{"compound": "NpAc2LaO8", "space_group": "P2/m", "method": "r²SCAN", "distance between the nearest neptunium and oxygen atoms [angstrom]": 1.99, "distance between the nearest lanthanum and oxygen atoms [angstrom]": 2.39, "distance between the nearest actinium and oxygen atoms [angstrom]": 2.44}
{"compound": "Cs2NaNbF6", "space_group": "Fm-3m", "method": "r²SCAN", "distance between the nearest niobium and fluorine atoms [angstrom]": 2.10, "distance between the nearest sodium and fluorine atoms [angstrom]": 2.34, "distance between the nearest cesium and fluorine atoms [angstrom]": 3.14}